## tBuNH2 adsorbed on Ru(0001), with a quarter layer of O in hcp hollows (2×2), molecularly adsorbed at 0.99 per nm²
r2SCAN+rVV10 results
shortest N(adsorbate)-Ru(surface) bond length: 2.25 Å
shortest H-bond distance r(H···O), adsorbate N-H donor: 2.24 Å
largest C-N bond length change, adsorbed minus free molecule: 0.035 Å